Relaxed structures from a DFT study of Pd at the Σ19 (331)[1-10] symmetric tilt grain boundary in fcc Cu

They can include metastable forms and reference structures, such as a clean host or a free molecule. Learned potentials proposed many of the starting structures, and made any amorphous part.

A periodic cell (Cu223Pd), relaxed in r2SCAN with the first 40 atoms held:
224
Lattice="10.1135 0 0 5.0567 11.0209 0 0 0 23.4153" pbc="T T T"
Cu 6.321 10.588 0.041
Cu 8.849 10.588 0.041
Cu 11.377 10.588 0.041
Cu 13.906 10.588 0.041
Cu 3.793 7.366 0.924
Cu 6.321 7.366 0.924
Cu 8.849 7.366 0.924
Cu 11.377 7.366 0.924
Cu 2.528 1.456 1.102
Cu 5.057 1.456 1.102
Cu 7.585 1.456 1.102
Cu 10.113 1.456 1.102
Cu 3.793 3.481 1.735
Cu 6.321 3.481 1.735
Cu 8.849 3.481 1.735
Cu 11.377 3.481 1.735
Cu 5.057 9.271 1.764
Cu 7.585 9.271 1.764
Cu 10.113 9.271 1.764
Cu 12.641 9.271 1.764
Cu 2.528 3.761 21.651
Cu 5.057 3.761 21.651
Cu 7.585 3.761 21.651
Cu 10.113 3.761 21.651
Cu 6.321 8.992 21.681
Cu 8.849 8.992 21.681
Cu 11.377 8.992 21.681
Cu 13.906 8.992 21.681
Cu 5.057 6.966 22.313
Cu 7.585 6.966 22.313
Cu 10.113 6.966 22.313
Cu 12.641 6.966 22.313
Cu 1.264 1.856 22.492
Cu 3.793 1.856 22.492
Cu 6.321 1.856 22.492
Cu 8.849 1.856 22.492
Cu 3.793 5.078 23.374
Cu 6.321 5.078 23.374
Cu 8.849 5.078 23.374
Cu 11.377 5.078 23.374
Cu 5.056 5.629 2.311
Cu 7.584 5.628 2.309
Cu 10.113 5.628 2.311
Cu 12.641 5.628 2.309
Cu 1.263 0.128 2.718
Cu 3.791 0.127 2.715
Cu 6.32 0.127 2.716
Cu 8.848 0.127 2.718
Cu 3.791 7.697 3.339
Cu 6.319 7.697 3.339
Cu 8.846 7.695 3.337
Cu 11.377 7.695 3.337
Cu 5.056 2.15 3.482
Cu 10.112 2.149 3.486
Cu 2.527 2.15 3.483
Cu 7.584 2.15 3.483
Cu 3.792 4.24 4.112
Cu 6.32 4.239 4.112
Cu 8.848 4.237 4.113
Cu 11.377 4.237 4.112
Cu 5.055 9.689 4.284
Cu 7.583 9.69 4.284
Cu 10.112 9.687 4.281
Cu 12.64 9.689 4.284
Cu 7.582 6.25 4.914
Cu 12.642 6.25 4.913
Cu 5.056 6.253 4.917
Cu 10.112 6.25 4.911
Cu 3.791 0.681 5.144
Cu 6.321 0.68 5.144
Cu 1.264 0.681 5.152
Cu 8.847 0.68 5.152
Cu 5.055 2.744 5.848
Cu 8.845 8.253 5.848
Cu 11.378 8.253 5.847
Cu 2.525 2.741 5.852
Cu 7.585 2.741 5.852
Cu 10.112 2.74 5.855
Cu 3.791 8.258 5.853
Cu 6.319 8.259 5.853
Cu 3.792 4.798 6.555
Cu 6.317 4.798 6.555
Cu 8.847 4.801 6.551
Cu 11.375 4.801 6.551
Cu 10.111 10.249 6.779
Cu 5.055 10.257 6.794
Cu 7.584 10.256 6.796
Cu 12.638 10.256 6.796
Cu 5.055 6.821 7.415
Cu 7.579 6.816 7.412
Cu 10.112 6.816 7.407
Cu 12.645 6.816 7.411
Cu 1.258 1.247 7.6
Cu 8.85 1.247 7.6
Cu 3.777 1.264 7.576
Cu 6.331 1.264 7.576
Cu 2.521 3.339 8.223
Cu 5.054 3.326 8.227
Cu 7.588 3.339 8.222
Cu 10.111 3.337 8.223
Cu 6.316 8.813 8.374
Cu 8.834 8.785 8.366
Cu 11.391 8.786 8.366
Cu 13.908 8.813 8.373
Cu 3.794 5.352 8.975
Cu 6.315 5.352 8.975
Cu 8.848 5.361 8.973
Cu 11.375 5.361 8.973
Cu 5.053 10.88 9.415
Cu 7.537 10.877 9.415
Pd 10.11 10.87 9.413
Cu 12.683 10.877 9.415
Cu 5.053 7.229 9.93
Cu 7.571 7.221 9.928
Cu 10.11 7.228 9.924
Cu 12.649 7.221 9.927
Cu 1.253 2.025 9.984
Cu 3.766 2.042 9.993
Cu 6.338 2.043 9.993
Cu 8.851 2.025 9.984
Cu 2.52 4.062 10.608
Cu 5.053 4.055 10.609
Cu 7.586 4.062 10.607
Cu 10.11 4.06 10.606
Cu 6.31 9.118 10.805
Cu 8.823 9.08 10.829
Cu 11.392 9.079 10.829
Cu 13.905 9.119 10.804
Cu 1.263 0.413 11.749
Cu 8.854 0.413 11.749
Cu 3.789 5.942 11.674
Cu 6.313 5.942 11.674
Cu 8.844 5.951 11.67
Cu 11.372 5.951 11.67
Cu 3.783 0.412 11.761
Cu 6.333 0.412 11.76
Cu 3.791 3.656 12.634
Cu 6.324 3.656 12.633
Cu 8.851 3.661 12.634
Cu 11.378 3.661 12.634
Cu 5.055 9.56 12.823
Cu 7.575 9.562 12.828
Cu 10.112 9.567 12.817
Cu 12.649 9.562 12.827
Cu 8.848 7.542 13.447
Cu 11.377 7.542 13.447
Cu 2.527 1.748 13.467
Cu 5.058 1.747 13.466
Cu 7.588 1.748 13.467
Cu 10.115 1.749 13.465
Cu 3.793 7.535 13.451
Cu 6.319 7.535 13.451
Cu 2.527 5.39 14.027
Cu 5.057 5.387 14.026
Cu 7.586 5.39 14.026
Cu 10.113 5.392 14.025
Cu 6.32 10.894 14.432
Cu 8.849 10.893 14.43
Cu 11.379 10.893 14.43
Cu 13.908 10.894 14.432
Cu 3.793 3.316 15.047
Cu 6.322 3.316 15.047
Cu 8.85 3.317 15.047
Cu 11.378 3.317 15.047
Cu 5.058 8.865 15.2
Cu 7.586 8.865 15.201
Cu 10.115 8.867 15.196
Cu 12.644 8.865 15.201
Cu 3.793 6.774 15.829
Cu 6.322 6.774 15.829
Cu 8.85 6.775 15.827
Cu 11.378 6.775 15.827
Cu 2.528 1.327 15.995
Cu 5.057 1.326 15.994
Cu 7.585 1.326 15.995
Cu 10.113 1.327 15.994
Cu 2.529 4.758 16.627
Cu 5.057 4.758 16.626
Cu 7.586 4.758 16.627
Cu 10.114 4.759 16.626
Cu 6.321 10.33 16.86
Cu 8.849 10.33 16.86
Cu 11.378 10.33 16.859
Cu 13.906 10.33 16.86
Cu 1.264 2.756 17.563
Cu 3.792 2.755 17.563
Cu 6.321 2.755 17.563
Cu 8.849 2.755 17.564
Cu 5.057 8.266 17.566
Cu 7.585 8.266 17.567
Cu 10.114 8.267 17.563
Cu 12.642 8.266 17.567
Cu 3.792 6.202 18.27
Cu 6.321 6.202 18.269
Cu 8.849 6.203 18.269
Cu 11.377 6.202 18.269
Cu 2.528 0.751 18.5
Cu 5.056 0.751 18.5
Cu 7.584 0.751 18.5
Cu 10.113 0.751 18.499
Cu 2.528 4.185 19.132
Cu 5.056 4.186 19.132
Cu 7.585 4.185 19.132
Cu 10.113 4.186 19.132
Cu 6.32 9.758 19.302
Cu 8.848 9.758 19.302
Cu 11.377 9.758 19.302
Cu 13.905 9.758 19.302
Cu 5.055 7.667 19.933
Cu 7.583 7.667 19.933
Cu 10.112 7.667 19.931
Cu 12.64 7.667 19.933
Cu 1.263 2.192 20.077
Cu 3.792 2.192 20.077
Cu 6.32 2.192 20.077
Cu 8.849 2.192 20.077
Cu 3.791 5.641 20.699
Cu 6.32 5.641 20.698
Cu 8.848 5.641 20.699
Cu 11.377 5.641 20.699
Cu 2.528 0.121 21.104
Cu 5.056 0.121 21.103
Cu 7.585 0.121 21.104
Cu 10.113 0.121 21.104

A periodic cell (Cu223Pd), relaxed in r2SCAN with the first 40 atoms held:
224
Lattice="10.1135 0 0 5.0567 11.0209 0 0 0 23.4153" pbc="T T T"
Cu 6.321 10.588 0.041
Cu 8.849 10.588 0.041
Cu 11.377 10.588 0.041
Cu 13.906 10.588 0.041
Cu 3.793 7.366 0.924
Cu 6.321 7.366 0.924
Cu 8.849 7.366 0.924
Cu 11.377 7.366 0.924
Cu 2.528 1.456 1.102
Cu 5.057 1.456 1.102
Cu 7.585 1.456 1.102
Cu 10.113 1.456 1.102
Cu 3.793 3.481 1.735
Cu 6.321 3.481 1.735
Cu 8.849 3.481 1.735
Cu 11.377 3.481 1.735
Cu 5.057 9.271 1.764
Cu 7.585 9.271 1.764
Cu 10.113 9.271 1.764
Cu 12.641 9.271 1.764
Cu 2.528 3.761 21.651
Cu 5.057 3.761 21.651
Cu 7.585 3.761 21.651
Cu 10.113 3.761 21.651
Cu 6.321 8.992 21.681
Cu 8.849 8.992 21.681
Cu 11.377 8.992 21.681
Cu 13.906 8.992 21.681
Cu 5.057 6.966 22.313
Cu 7.585 6.966 22.313
Cu 10.113 6.966 22.313
Cu 12.641 6.966 22.313
Cu 1.264 1.856 22.492
Cu 3.793 1.856 22.492
Cu 6.321 1.856 22.492
Cu 8.849 1.856 22.492
Cu 3.793 5.078 23.374
Cu 6.321 5.078 23.374
Cu 8.849 5.078 23.374
Cu 11.377 5.078 23.374
Cu 5.056 5.628 2.311
Cu 7.584 5.628 2.311
Cu 10.112 5.628 2.31
Cu 12.641 5.628 2.31
Cu 1.263 0.129 2.713
Cu 3.791 0.129 2.714
Cu 6.319 0.129 2.714
Cu 8.848 0.129 2.714
Cu 3.791 7.695 3.337
Cu 6.319 7.694 3.338
Cu 8.847 7.694 3.337
Cu 11.375 7.695 3.336
Cu 2.527 2.153 3.481
Cu 5.056 2.154 3.482
Cu 7.583 2.154 3.482
Cu 10.112 2.153 3.481
Cu 3.792 4.24 4.115
Cu 6.32 4.241 4.115
Cu 8.848 4.24 4.114
Cu 11.377 4.239 4.113
Cu 5.056 9.689 4.278
Cu 7.582 9.69 4.278
Cu 10.111 9.69 4.277
Cu 12.64 9.69 4.277
Cu 10.112 6.25 4.913
Cu 12.641 6.25 4.913
Cu 5.055 6.251 4.918
Cu 7.584 6.251 4.918
Cu 1.263 0.688 5.138
Cu 3.792 0.687 5.139
Cu 6.32 0.687 5.14
Cu 8.848 0.687 5.139
Cu 3.793 8.256 5.844
Cu 6.319 8.255 5.85
Cu 8.846 8.256 5.844
Cu 11.376 8.255 5.843
Cu 2.527 2.744 5.851
Cu 5.055 2.744 5.852
Cu 7.583 2.745 5.852
Cu 10.111 2.744 5.851
Cu 3.791 4.802 6.56
Cu 6.319 4.804 6.561
Cu 8.847 4.802 6.56
Cu 11.376 4.801 6.555
Cu 5.055 10.263 6.774
Cu 7.582 10.264 6.774
Cu 10.112 10.262 6.774
Cu 12.64 10.261 6.774
Cu 5.055 6.82 7.419
Cu 7.584 6.82 7.419
Cu 10.11 6.819 7.405
Cu 12.642 6.819 7.405
Cu 1.262 1.248 7.585
Cu 3.791 1.246 7.586
Cu 6.318 1.246 7.587
Cu 8.845 1.246 7.586
Cu 2.527 3.334 8.222
Cu 5.056 3.333 8.223
Cu 7.582 3.333 8.223
Cu 10.111 3.334 8.222
Cu 8.843 8.829 8.349
Cu 11.376 8.828 8.35
Cu 13.91 8.829 8.35
Cu 6.32 8.829 8.354
Cu 3.794 5.356 8.99
Cu 6.319 5.356 8.993
Cu 8.844 5.355 8.99
Cu 11.376 5.36 8.979
Cu 5.053 10.881 9.39
Cu 7.582 10.881 9.391
Cu 10.111 10.877 9.394
Cu 12.638 10.877 9.394
Cu 5.062 7.257 9.915
Cu 7.573 7.258 9.914
Cu 10.086 7.269 9.874
Cu 12.662 7.269 9.875
Cu 1.26 2.001 9.966
Cu 3.786 2 9.967
Cu 6.316 1.995 9.968
Cu 8.846 1.999 9.967
Cu 2.53 4.018 10.606
Cu 5.055 4.014 10.607
Cu 7.58 4.014 10.608
Cu 10.104 4.017 10.606
Cu 8.841 9.145 10.781
Cu 11.371 9.127 10.784
Cu 13.901 9.146 10.781
Cu 6.315 9.152 10.781
Cu 3.841 5.941 11.639
Cu 6.315 5.931 11.642
Cu 8.789 5.941 11.639
Cu 6.323 0.402 11.75
Pd 11.372 6.018 11.69
Cu 1.266 0.415 11.753
Cu 3.796 0.408 11.751
Cu 8.85 0.409 11.751
Cu 11.379 3.644 12.648
Cu 3.792 3.675 12.647
Cu 6.322 3.668 12.645
Cu 8.853 3.675 12.647
Cu 5.054 9.541 12.809
Cu 7.584 9.541 12.809
Cu 10.111 9.54 12.812
Cu 12.641 9.54 12.812
Cu 3.783 7.516 13.449
Cu 6.32 7.519 13.437
Cu 8.856 7.516 13.448
Cu 2.533 1.746 13.465
Cu 10.111 1.745 13.464
Cu 5.058 1.751 13.459
Cu 7.587 1.751 13.459
Cu 11.376 7.574 13.573
Cu 5.056 5.387 14.035
Cu 7.586 5.387 14.035
Cu 2.528 5.379 14.072
Cu 10.114 5.379 14.073
Cu 6.321 10.884 14.416
Cu 8.849 10.886 14.416
Cu 11.378 10.888 14.416
Cu 13.907 10.886 14.417
Cu 3.795 3.309 15.054
Cu 6.322 3.311 15.051
Cu 8.849 3.309 15.055
Cu 11.379 3.307 15.056
Cu 5.06 8.858 15.189
Cu 7.584 8.858 15.189
Cu 10.102 8.88 15.221
Cu 12.656 8.88 15.221
Cu 3.792 6.776 15.838
Cu 6.322 6.772 15.827
Cu 8.851 6.777 15.837
Cu 11.378 6.78 15.88
Cu 2.528 1.317 15.989
Cu 5.057 1.318 15.988
Cu 7.585 1.318 15.988
Cu 10.114 1.317 15.989
Cu 2.53 4.752 16.64
Cu 5.058 4.756 16.63
Cu 7.586 4.756 16.63
Cu 10.114 4.752 16.64
Cu 6.321 10.325 16.852
Cu 8.844 10.331 16.86
Cu 11.378 10.332 16.863
Cu 13.911 10.331 16.86
Cu 1.264 2.747 17.564
Cu 3.794 2.747 17.564
Cu 6.321 2.749 17.561
Cu 8.848 2.747 17.564
Cu 5.058 8.265 17.563
Cu 7.585 8.266 17.563
Cu 10.112 8.271 17.581
Cu 12.644 8.271 17.581
Cu 3.793 6.201 18.274
Cu 6.321 6.202 18.269
Cu 8.85 6.202 18.274
Cu 11.378 6.199 18.288
Cu 2.526 0.748 18.499
Cu 5.056 0.749 18.5
Cu 7.585 0.749 18.5
Cu 10.114 0.748 18.499
Cu 2.529 4.18 19.135
Cu 5.057 4.182 19.131
Cu 7.585 4.182 19.131
Cu 10.113 4.18 19.135
Cu 6.32 9.756 19.3
Cu 8.847 9.758 19.304
Cu 11.377 9.759 19.307
Cu 13.906 9.758 19.304
Cu 5.056 7.666 19.932
Cu 7.584 7.667 19.932
Cu 10.111 7.666 19.939
Cu 12.641 7.666 19.939
Cu 1.264 2.189 20.079
Cu 3.792 2.188 20.078
Cu 6.321 2.19 20.077
Cu 8.849 2.188 20.078
Cu 3.792 5.639 20.7
Cu 6.32 5.64 20.697
Cu 8.848 5.639 20.7
Cu 11.377 5.638 20.704
Cu 2.527 0.12 21.104
Cu 5.056 0.121 21.106
Cu 7.585 0.12 21.106
Cu 10.113 0.12 21.105

A periodic cell (Cu223Pd), relaxed in r2SCAN with the first 40 atoms held:
224
Lattice="10.1135 0 0 5.0567 11.0209 0 0 0 23.4153" pbc="T T T"
Cu 6.321 10.588 0.041
Cu 8.849 10.588 0.041
Cu 11.377 10.588 0.041
Cu 13.906 10.588 0.041
Cu 3.793 7.366 0.924
Cu 6.321 7.366 0.924
Cu 8.849 7.366 0.924
Cu 11.377 7.366 0.924
Cu 2.528 1.456 1.102
Cu 5.057 1.456 1.102
Cu 7.585 1.456 1.102
Cu 10.113 1.456 1.102
Cu 3.793 3.481 1.735
Cu 6.321 3.481 1.735
Cu 8.849 3.481 1.735
Cu 11.377 3.481 1.735
Cu 5.057 9.271 1.764
Cu 7.585 9.271 1.764
Cu 10.113 9.271 1.764
Cu 12.641 9.271 1.764
Cu 2.528 3.761 21.651
Cu 5.057 3.761 21.651
Cu 7.585 3.761 21.651
Cu 10.113 3.761 21.651
Cu 6.321 8.992 21.681
Cu 8.849 8.992 21.681
Cu 11.377 8.992 21.681
Cu 13.906 8.992 21.681
Cu 5.057 6.966 22.313
Cu 7.585 6.966 22.313
Cu 10.113 6.966 22.313
Cu 12.641 6.966 22.313
Cu 1.264 1.856 22.492
Cu 3.793 1.856 22.492
Cu 6.321 1.856 22.492
Cu 8.849 1.856 22.492
Cu 3.793 5.078 23.374
Cu 6.321 5.078 23.374
Cu 8.849 5.078 23.374
Cu 11.377 5.078 23.374
Cu 5.056 5.629 2.309
Cu 7.584 5.629 2.31
Cu 10.113 5.629 2.31
Cu 12.641 5.629 2.31
Cu 1.262 0.131 2.718
Cu 3.791 0.13 2.717
Cu 6.319 0.13 2.716
Cu 8.847 0.13 2.717
Cu 3.789 7.7 3.336
Cu 6.318 7.7 3.336
Cu 8.847 7.7 3.336
Cu 11.375 7.701 3.337
Cu 2.527 2.152 3.485
Cu 5.055 2.152 3.484
Cu 7.584 2.152 3.484
Cu 10.112 2.152 3.485
Cu 3.791 4.24 4.112
Cu 6.319 4.24 4.113
Cu 8.848 4.241 4.112
Cu 11.376 4.24 4.114
Cu 5.053 9.695 4.28
Cu 7.583 9.695 4.28
Cu 10.111 9.695 4.281
Cu 12.639 9.695 4.282
Cu 5.054 6.255 4.909
Cu 7.584 6.255 4.91
Cu 10.113 6.256 4.912
Cu 12.639 6.256 4.912
Cu 6.319 0.687 5.149
Cu 1.262 0.687 5.153
Cu 3.791 0.687 5.15
Cu 8.848 0.687 5.151
Cu 6.319 8.264 5.842
Cu 8.848 8.264 5.845
Cu 11.375 8.265 5.848
Cu 13.902 8.263 5.845
Cu 2.527 2.744 5.856
Cu 5.055 2.744 5.854
Cu 7.583 2.744 5.854
Cu 10.11 2.744 5.856
Cu 3.788 4.806 6.549
Cu 6.318 4.809 6.548
Cu 8.848 4.806 6.55
Cu 11.375 4.805 6.553
Cu 5.053 10.262 6.787
Cu 7.584 10.263 6.787
Cu 10.111 10.264 6.791
Cu 12.639 10.264 6.791
Cu 5.055 6.831 7.402
Cu 7.582 6.831 7.402
Cu 10.112 6.83 7.408
Cu 12.638 6.829 7.408
Cu 1.261 1.255 7.602
Cu 3.791 1.254 7.602
Cu 6.318 1.253 7.599
Cu 8.845 1.253 7.602
Cu 2.534 3.347 8.225
Cu 5.057 3.348 8.217
Cu 7.578 3.347 8.218
Cu 10.101 3.347 8.225
Cu 6.319 8.814 8.361
Cu 8.852 8.815 8.364
Cu 11.376 8.819 8.368
Cu 13.9 8.814 8.363
Cu 3.799 5.378 8.961
Cu 6.318 5.375 8.967
Cu 8.838 5.377 8.961
Cu 11.375 5.368 8.966
Cu 5.038 10.85 9.38
Cu 7.597 10.85 9.38
Cu 10.114 10.885 9.405
Cu 12.635 10.885 9.405
Cu 5.054 7.245 9.924
Cu 7.58 7.245 9.924
Cu 10.109 7.234 9.931
Cu 12.637 7.234 9.93
Cu 3.834 2.032 9.986
Cu 6.316 2.031 9.979
Cu 8.798 2.032 9.987
Pd 1.26 2.015 10.108
Cu 2.555 4.123 10.61
Cu 5.061 4.076 10.602
Cu 7.572 4.075 10.602
Cu 10.078 4.122 10.609
Cu 6.315 9.132 10.788
Cu 8.848 9.132 10.786
Cu 11.371 9.133 10.787
Cu 13.895 9.131 10.787
Cu 3.78 0.401 11.745
Cu 6.325 0.409 11.74
Cu 8.87 0.401 11.744
Cu 3.8 5.967 11.679
Cu 6.313 5.955 11.669
Cu 8.827 5.966 11.679
Cu 11.37 5.963 11.681
Cu 1.268 0.321 11.863
Cu 3.8 3.658 12.629
Cu 6.323 3.655 12.63
Cu 8.846 3.658 12.629
Cu 11.38 3.651 12.607
Cu 5.044 9.495 12.825
Cu 7.598 9.494 12.825
Cu 10.114 9.546 12.811
Cu 12.641 9.547 12.811
Cu 5.058 1.739 13.454
Cu 7.59 1.739 13.454
Cu 2.531 1.751 13.467
Cu 10.116 1.751 13.466
Cu 3.781 7.515 13.48
Cu 6.322 7.503 13.478
Cu 8.864 7.515 13.481
Cu 11.379 7.532 13.467
Cu 2.525 5.373 14.029
Cu 5.056 5.373 14.037
Cu 7.588 5.373 14.038
Cu 10.118 5.373 14.029
Cu 6.322 10.868 14.421
Cu 8.846 10.881 14.415
Cu 11.38 10.885 14.419
Cu 13.913 10.88 14.415
Cu 3.794 3.306 15.044
Cu 6.322 3.303 15.044
Cu 8.851 3.307 15.044
Cu 11.379 3.313 15.038
Cu 5.059 8.853 15.211
Cu 7.588 8.853 15.211
Cu 10.116 8.865 15.202
Cu 12.644 8.865 15.203
Cu 3.791 6.764 15.843
Cu 6.322 6.763 15.845
Cu 8.852 6.764 15.843
Cu 11.378 6.768 15.834
Cu 2.527 1.316 15.985
Cu 5.056 1.315 15.985
Cu 7.588 1.315 15.985
Cu 10.117 1.316 15.984
Cu 2.529 4.748 16.629
Cu 5.058 4.746 16.631
Cu 7.586 4.746 16.631
Cu 10.115 4.748 16.629
Cu 6.322 10.324 16.86
Cu 8.85 10.326 16.856
Cu 11.379 10.327 16.858
Cu 13.908 10.326 16.856
Cu 1.265 2.747 17.559
Cu 3.793 2.744 17.56
Cu 6.322 2.743 17.559
Cu 8.851 2.744 17.56
Cu 5.058 8.262 17.573
Cu 7.586 8.262 17.574
Cu 10.114 8.263 17.568
Cu 12.642 8.263 17.568
Cu 3.793 6.196 18.274
Cu 6.322 6.195 18.275
Cu 8.85 6.196 18.274
Cu 11.378 6.197 18.271
Cu 2.528 0.747 18.497
Cu 5.057 0.746 18.498
Cu 7.586 0.746 18.498
Cu 10.114 0.747 18.497
Cu 2.529 4.179 19.131
Cu 5.057 4.177 19.131
Cu 7.586 4.177 19.131
Cu 10.114 4.179 19.131
Cu 6.321 9.755 19.304
Cu 8.849 9.755 19.303
Cu 11.378 9.755 19.303
Cu 13.906 9.755 19.302
Cu 5.056 7.663 19.936
Cu 7.583 7.664 19.936
Cu 10.112 7.664 19.933
Cu 12.641 7.664 19.933
Cu 1.264 2.188 20.076
Cu 3.792 2.187 20.077
Cu 6.321 2.187 20.077
Cu 8.85 2.187 20.077
Cu 3.792 5.638 20.699
Cu 6.32 5.637 20.7
Cu 8.849 5.638 20.699
Cu 11.377 5.639 20.698
Cu 2.529 0.12 21.104
Cu 5.057 0.12 21.104
Cu 7.585 0.119 21.104
Cu 10.113 0.12 21.103

A periodic cell (Cu223Pd), relaxed in r2SCAN with the first 40 atoms held:
224
Lattice="10.1135 0 0 5.0567 11.0209 0 0 0 23.4153" pbc="T T T"
Cu 6.321 10.588 0.041
Cu 8.849 10.588 0.041
Cu 11.377 10.588 0.041
Cu 13.906 10.588 0.041
Cu 3.793 7.366 0.924
Cu 6.321 7.366 0.924
Cu 8.849 7.366 0.924
Cu 11.377 7.366 0.924
Cu 2.528 1.456 1.102
Cu 5.057 1.456 1.102
Cu 7.585 1.456 1.102
Cu 10.113 1.456 1.102
Cu 3.793 3.481 1.735
Cu 6.321 3.481 1.735
Cu 8.849 3.481 1.735
Cu 11.377 3.481 1.735
Cu 5.057 9.271 1.764
Cu 7.585 9.271 1.764
Cu 10.113 9.271 1.764
Cu 12.641 9.271 1.764
Cu 2.528 3.761 21.651
Cu 5.057 3.761 21.651
Cu 7.585 3.761 21.651
Cu 10.113 3.761 21.651
Cu 6.321 8.992 21.681
Cu 8.849 8.992 21.681
Cu 11.377 8.992 21.681
Cu 13.906 8.992 21.681
Cu 5.057 6.966 22.313
Cu 7.585 6.966 22.313
Cu 10.113 6.966 22.313
Cu 12.641 6.966 22.313
Cu 1.264 1.856 22.492
Cu 3.793 1.856 22.492
Cu 6.321 1.856 22.492
Cu 8.849 1.856 22.492
Cu 3.793 5.078 23.374
Cu 6.321 5.078 23.374
Cu 8.849 5.078 23.374
Cu 11.377 5.078 23.374
Cu 5.056 5.628 2.313
Cu 7.584 5.628 2.312
Cu 10.112 5.627 2.309
Cu 12.642 5.627 2.309
Cu 1.263 0.129 2.717
Cu 3.79 0.13 2.714
Cu 6.319 0.13 2.714
Cu 8.849 0.13 2.714
Cu 3.791 7.696 3.339
Cu 6.319 7.696 3.34
Cu 8.846 7.696 3.339
Cu 11.375 7.693 3.333
Cu 2.526 2.155 3.482
Cu 5.056 2.155 3.483
Cu 7.583 2.155 3.483
Cu 10.112 2.154 3.482
Cu 3.793 4.239 4.115
Cu 6.32 4.241 4.118
Cu 8.846 4.238 4.116
Cu 11.376 4.24 4.113
Cu 5.055 9.691 4.283
Cu 7.583 9.691 4.283
Cu 10.11 9.691 4.274
Cu 12.642 9.69 4.274
Cu 10.109 6.247 4.912
Cu 12.643 6.247 4.912
Cu 5.056 6.254 4.92
Cu 7.583 6.254 4.92
Cu 1.263 0.691 5.144
Cu 3.785 0.693 5.139
Cu 6.32 0.691 5.139
Cu 8.854 0.693 5.139
Cu 11.375 8.245 5.82
Cu 2.526 2.746 5.855
Cu 5.057 2.741 5.858
Cu 7.582 2.741 5.858
Cu 10.112 2.746 5.855
Cu 3.792 8.258 5.853
Cu 6.319 8.259 5.854
Cu 8.846 8.258 5.853
Cu 3.795 4.8 6.558
Cu 6.319 4.803 6.562
Cu 8.842 4.801 6.558
Cu 11.375 4.801 6.556
Cu 12.664 10.285 6.75
Cu 5.061 10.268 6.783
Cu 7.576 10.268 6.783
Cu 10.086 10.284 6.75
Cu 5.059 6.823 7.422
Cu 7.579 6.823 7.422
Cu 10.096 6.801 7.408
Cu 12.656 6.801 7.407
Cu 6.318 1.239 7.605
Cu 1.261 1.256 7.598
Cu 3.787 1.254 7.6
Cu 8.849 1.255 7.599
Cu 2.525 3.345 8.226
Cu 5.056 3.335 8.228
Cu 7.58 3.335 8.228
Cu 10.111 3.345 8.226
Cu 6.32 8.823 8.37
Cu 8.806 8.824 8.37
Pd 11.377 8.836 8.384
Cu 13.947 8.824 8.37
Cu 3.796 5.362 8.986
Cu 6.318 5.364 8.989
Cu 8.84 5.362 8.986
Cu 11.375 5.373 8.983
Cu 5.055 10.894 9.408
Cu 7.579 10.894 9.409
Cu 10.1 10.912 9.444
Cu 12.647 10.913 9.443
Cu 5.056 7.243 9.95
Cu 7.577 7.243 9.95
Cu 1.259 2.026 9.982
Cu 3.782 2.026 9.985
Cu 6.316 2.024 9.989
Cu 8.85 2.026 9.984
Cu 10.09 7.219 9.972
Cu 12.657 7.219 9.973
Cu 5.052 4.047 10.61
Cu 7.58 4.047 10.61
Cu 2.523 4.057 10.608
Cu 10.11 4.057 10.608
Cu 8.843 9.147 10.795
Cu 13.897 9.147 10.795
Cu 6.313 9.152 10.789
Cu 11.37 9.105 10.872
Cu 3.794 5.927 11.684
Cu 6.314 5.93 11.675
Cu 8.834 5.927 11.684
Cu 11.371 5.933 11.688
Cu 1.264 0.423 11.755
Cu 3.789 0.423 11.757
Cu 6.321 0.413 11.759
Cu 8.853 0.423 11.757
Cu 3.792 3.639 12.634
Cu 6.321 3.643 12.636
Cu 8.851 3.639 12.634
Cu 11.378 3.64 12.632
Cu 5.056 9.556 12.817
Cu 7.579 9.556 12.817
Cu 10.098 9.567 12.838
Cu 12.651 9.566 12.838
Cu 3.789 7.532 13.45
Cu 6.319 7.529 13.448
Cu 8.848 7.532 13.45
Cu 11.375 7.542 13.45
Cu 2.527 1.74 13.48
Cu 5.057 1.737 13.478
Cu 7.584 1.737 13.478
Cu 10.114 1.74 13.48
Cu 2.526 5.382 14.025
Cu 5.055 5.379 14.026
Cu 7.584 5.379 14.026
Cu 10.113 5.382 14.024
Cu 6.32 10.883 14.433
Cu 8.843 10.887 14.44
Cu 11.377 10.885 14.442
Cu 13.91 10.886 14.44
Cu 3.792 3.312 15.05
Cu 6.32 3.31 15.051
Cu 8.848 3.312 15.051
Cu 11.377 3.314 15.05
Cu 5.057 8.857 15.198
Cu 7.585 8.857 15.197
Cu 10.112 8.858 15.206
Cu 12.643 8.858 15.206
Cu 3.793 6.767 15.828
Cu 6.321 6.767 15.827
Cu 8.849 6.767 15.827
Cu 11.377 6.768 15.827
Cu 2.525 1.322 16
Cu 5.054 1.321 16.001
Cu 7.585 1.321 16.001
Cu 10.114 1.322 16
Cu 2.528 4.754 16.629
Cu 5.057 4.754 16.629
Cu 7.584 4.754 16.629
Cu 10.113 4.755 16.628
Cu 6.32 10.323 16.86
Cu 8.847 10.324 16.864
Cu 11.377 10.324 16.866
Cu 13.906 10.324 16.864
Cu 1.263 2.753 17.567
Cu 3.791 2.752 17.566
Cu 6.32 2.751 17.567
Cu 8.848 2.752 17.566
Cu 5.056 8.261 17.565
Cu 7.584 8.261 17.565
Cu 10.113 8.261 17.569
Cu 12.641 8.261 17.569
Cu 3.792 6.199 18.27
Cu 6.32 6.199 18.27
Cu 8.848 6.199 18.27
Cu 11.377 6.199 18.27
Cu 2.526 0.748 18.502
Cu 5.055 0.748 18.503
Cu 7.584 0.748 18.503
Cu 10.112 0.748 18.502
Cu 2.528 4.184 19.134
Cu 5.056 4.184 19.133
Cu 7.584 4.184 19.133
Cu 10.112 4.184 19.134
Cu 6.32 9.754 19.302
Cu 8.848 9.754 19.304
Cu 11.376 9.754 19.305
Cu 13.905 9.754 19.304
Cu 5.055 7.665 19.933
Cu 7.583 7.665 19.933
Cu 10.111 7.664 19.934
Cu 12.64 7.664 19.934
Cu 1.263 2.191 20.078
Cu 3.791 2.19 20.078
Cu 6.32 2.19 20.079
Cu 8.848 2.19 20.078
Cu 3.792 5.64 20.7
Cu 6.32 5.64 20.699
Cu 8.848 5.64 20.699
Cu 11.377 5.64 20.699
Cu 2.528 0.12 21.104
Cu 5.056 0.12 21.105
Cu 7.585 0.12 21.105
Cu 10.113 0.12 21.104
